Calculated properties

[r2SCAN+rVV10] Ca2LaCu2Ge2 (space group R-3m): field gradient Vzz (Ge) = 0.71 ×10²¹ V/m², field gradient's asymmetry (Ge) = 0.00, quadrupole coupling size (Ge) = 3.37 MHz, highest NQR line (Ge) = 0.562 MHz
[r2SCAN+U] MgFeSnF6 (space group C2): field gradient Vzz (Sn) = 1.52 ×10²¹ V/m², field gradient's asymmetry (Sn) = 0.35
[DFT (r2SCAN)] SrMg2Pd2 (space group I4/mmm): field gradient Vzz (Sr) = 4.25 ×10²¹ V/m², field gradient's asymmetry (Sr) = 0.00, quadrupole coupling size (Sr) = 31.4 MHz, highest NQR line (Sr) = 5.23 MHz, field gradient Vzz (Mg) = 0.43 ×10²¹ V/m², field gradient's asymmetry (Mg) = 0.00
[DFT (r2SCAN)] Ba5Ni (space group Cm): field gradient Vzz (Ni) = -3.95 ×10²¹ V/m², field gradient's asymmetry (Ni) = 0.02, quadrupole coupling size (Ni) = 15.5 MHz, highest NQR line (Ni) = 7.73 MHz
[DFT (r2SCAN)] ZrNbAu (space group P4/nmm): field gradient Vzz (Nb) = 6.72 ×10²¹ V/m², field gradient's asymmetry (Nb) = 0.00, quadrupole coupling size (Nb) = 52.0 MHz, highest NQR line (Nb) = 8.67 MHz
[DFT (r2SCAN)] arsenopyrite-type FeAsTe: field gradient Vzz (Fe) = 3.72 ×10²¹ V/m², field gradient's asymmetry (Fe) = 0.76, field gradient Vzz (As) = -20.7 ×10²¹ V/m², field gradient's asymmetry (As) = 0.80, quadrupole coupling size (As) = 156 MHz, highest NQR line (As) = 85.8 MHz
[DFT (r2SCAN)] Sc2Nb4Sn3C3 (space group C2/c): field gradient Vzz (Sc) = -0.92 ×10²¹ V/m², field gradient's asymmetry (Sc) = 0.97, quadrupole coupling size (Sc) = 4.88 MHz, highest NQR line (Sc) = 0.939 MHz
[DFT (r2SCAN)] SrIrSiN (space group P4/nmm): field gradient Vzz (N) = -0.25 ×10²¹ V/m², field gradient's asymmetry (N) = 0.00, quadrupole coupling size (N) = 0.124 MHz, highest NQR line (N) = 0.093 MHz
[DFT (r2SCAN)] Na2ReF6 (space group P42/mnm): field gradient Vzz (Na) = 0.49 ×10²¹ V/m², field gradient's asymmetry (Na) = 0.70, quadrupole coupling size (Na) = 1.24 MHz, highest NQR line (Na) = 0.669 MHz, field gradient Vzz (Re) = 7.25 ×10²¹ V/m², field gradient's asymmetry (Re) = 0.47
[DFT (r2SCAN)] Li2NbO2N (space group C2/c): field gradient Vzz (Nb) = -3.64 ×10²¹ V/m², field gradient's asymmetry (Nb) = 0.87, quadrupole coupling size (Nb) = 28.2 MHz, highest NQR line (Nb) = 4.40 MHz, field gradient Vzz (O) = -0.97 ×10²¹ V/m², field gradient's asymmetry (O) = 0.39
[r2SCAN+rVV10] SbAs (space group R3m): field gradient Vzz (Sb) = -9.37 ×10²¹ V/m², field gradient's asymmetry (Sb) = 0.00, quadrupole coupling size (Sb) = 123 MHz, highest NQR line (Sb) = 36.9 MHz, field gradient Vzz (As) = -3.31 ×10²¹ V/m², field gradient's asymmetry (As) = 0.00
[DFT (r2SCAN)] Ag2CuTeS4 (space group I-4): field gradient Vzz (S) = 14.4 ×10²¹ V/m², field gradient's asymmetry (S) = 0.09, quadrupole coupling size (S) = 24.1 MHz, highest NQR line (S) = 12.1 MHz